According to HSE06 ΔSCF on r2SCAN geometries, carbon incorporated on the oxygen sublattice paired with aluminum incorporated on the zirconium sublattice in m-zirconia (charge +1, on the O site with 3 Zr at 2.05 to 2.16 Å, atom: Zr with 6 O at 2.05 to 2.31 Å and 1 C at 2.39 Å, 2.2 Å from the defect) (remark: such values missed their lab check, which had only other elements) has a change in zirconium 3d binding energy from its perfect-crystal value of -0.62 eV. According to r2SCAN, an O atom (bonded to 2 In and 1 Ga; 2.43 Å from the defect) at interstitial H (charge -1; as H on metal; nearest metals In at 1.8 Å, Ga at 1.9 Å, In at 2.5 Å, Zn at 2.6 Å and In at 3.2 Å) in amorphous In-Ga-Zn oxide (In:Ga:Zn = 2:3:1) (remark: not checked against measurements; a learned potential made the glass; usually not the lowest form at this charge; without the cell's charged background, about 0.2 eV higher per unit of positive charge; with the core hole its sign may differ) has an initial-state contribution to the O 1s binding energy shift from the average over O atoms in the defect-free film of -0.06 eV and an O 1s binding energy shift in the initial-state approximation, relative to the same atom without the defect of 0.47 eV. At the PBE0-D3(BJ)/SMD//B3LYP-D4 level, the aqueous oxidation of the Si-H bond of Si(OH)-H on an edge of a ten-atom cage cut from silicon and capped with H, as on a (100) face (a cluster model of silicon) by H2O2 with F⁻ (stepwise oxidation by 1 molar preassociated etchant with 3 added explicit waters) (remark: this method missed its lab check) shows a Gibbs free energy barrier at 25 °C (largest rise from the reactants or any preceding minimum) of 77.0 kJ mol⁻¹ and a log10(k_Eyring/s⁻¹) per bond at 25 °C with 1 mol/L pre-associated etchant of -0.7. At the LAK on r2SCAN geometries level, an O atom (bonded to 4 Zn; 2.96 Å from the defect) at an O vacancy holding one H (charge -1; as H on metal; the missing O was bonded to 2 Ga and 2 Zn; nearest metals Zn at 1.8 Å, Zn at 2.2 Å, Ga at 2.7 Å, Ga at 3.1 Å and Ga at 3.4 Å) in amorphous multicomponent oxide with In, Ga and Zn cations in a mole ratio of 1:3:6 (remark: such values missed their lab check; a learned potential made the glass; it may ionize in a larger cell; metals trap two of the electrons, and in HSE06 such forms are almost never as stable as charge +1; the sign means little, as η is near 1) shows a ¹⁷O quadrupole coupling constant (C_Q) of -1.30 MHz.